First-principles data

Ba2LaTaO6 [C2/m, No. 12], P_O defect (4-fold site), 1 in every 24 substituted; HSE06; computed maximum bandgap in the neighbourhood of the Fermi energy 1.986 eV; computed energy of the lowest unoccupied state relative to the highest occupied state 1.986 eV; total spin magnetic moment of the cell 1 μB; largest atomic spin magnetic moment 0.310 μB
BaLaAu4 [I-4m2, No. 119]; MS1; mean density of states in a window of roughly ±0.2 eV centred on EF 0.551 states/eV per atom
Cs2InBr3Cl2 [Cm, No. 8]; r2SCAN; bulk modulus B 10 GPa
Fe10Si, (100)-oriented slab, ca. 10 Å thick, outermost iron exchanged for ruthenium; optB88-vdW; vacuum work function 4.15 eV
Mn2IrN [P-6m2, No. 187]; r2SCAN; mean density of states in a window of roughly ±0.4 eV centred on EF 0.989 states/eV per atom
Y3AlC3 [Pmma], Sn substituting for Al, 1 in 4; SOGGA; mean density of states in a window of roughly ±0.4 eV centred on EF 0.315 states/eV per atom
(001)-oriented Au5Ag2In3 surface [C2/c, No. 15], 7.7 Å thick film; PBEsol; vacuum work function 4.58 eV
β1-Ni3Si, In_Ni defect, 1 in every 24 substituted; r2SCAN-L; mean density of states in a window of roughly ±0.4 eV centred on EF 0.524 states/eV per atom
(110)-oriented ScTiCo2 surface [P4/mmm, No. 123], 8.4 Å thick film; r2SCAN (remark: doubtful); mean NN distance 2.513 Å; slab thickness between the outermost nuclei 6.830 Å; smallest interatomic separation 2.425 Å
Ti2RhNiSb2 [R3m, No. 160], Ga_Sb defect (next to 3 Ni, 1 Rh and 6 Ti), 1 in every 8 substituted; r2SCAN+rVV10; mean density of states in a window of roughly ±0.4 eV centred on EF 0.662 states/eV per atom
WSeO6 [R-3, No. 148]; EV93; computed electronic band gap 1.65 eV
In6AlP2As5 [Cm, No. 8], neutral In_P defect (next to 4 In), 42-atom cell, μi = μi(pure element); HSE06 (remark: doubtful: it includes the strain energy of another functional's geometry); formation enthalpy 2.82 eV
Au5Ag [P4/mmm, No. 123], neutral V_Au defect (site 2 of 3), 24-atom supercell, Ag-rich conditions; HSE06 (remark: doubtful: it includes the strain energy of another functional's geometry); formation enthalpy 0.54 eV
CaGa4O7 [C2/c, No. 15], Pb_Ga defect (site 2 of 2), 1 in every 8 substituted; PBEsol; substitutional energy 3.65 eV
Cu2CdSiS4 [Pmn21, No. 31], Ti_Cd defect, 1 in every 4 substituted; HSE06; a-axis lattice constant 7.649 Å; lattice parameter b 6.497 Å; c-axis lattice parameter 6.249 Å; average nearest-neighbor distance at the 4-coordinate dopant site 2.506 Å; change in cell volume per atom -0.418 %
B2 VRu, Re_V defect, 1 in every 16 substituted; HSE06; substitutional energy -0.41 eV
Au6Cu3Ga2 [P-1, No. 2]; HSE06; mean density of states in a window of roughly ±0.4 eV centred on EF 0.239 states/eV per atom
BaIn2O4 [Fd-3m, No. 227]; PBEsol+D3; electron effective mass m* 0.28 m0
Sc3NiAu2 [P4/mmm, No. 123], Pt_Au defect, 1 in every 8 substituted; HSE06; substitutional energy -1.10 eV
LiLuNiSn [F-43m, No. 216]; r2SCAN; computed maximum bandgap in the neighbourhood of the Fermi energy 0.484 eV; computed energy of the lowest unoccupied state relative to the highest occupied state 0.484 eV
(10-10)-oriented HfAuAl surface [P-62m, No. 189], 11.7 Å thick film; r2SCAN; computed electronic band gap 0.00 eV
Co7Ge3Si [P3m1, No. 156], Cu_Co defect (next to 6 Co, 2 Ge and 3 Si), 1 in every 21 substituted; r2SCAN (remark: doubtful); total spin magnetic moment of the cell 17.86 μB
Zr2IrPtCu2Al2 [P-4m2]; PBEsol; mean density of states in a window of roughly ±0.4 eV centred on EF 0.493 states/eV per atom
MgMo4Ir5 [P4/mmm, No. 123]; LDA; mean density of states in a window of roughly ±0.2 eV centred on EF 0.545 states/eV per atom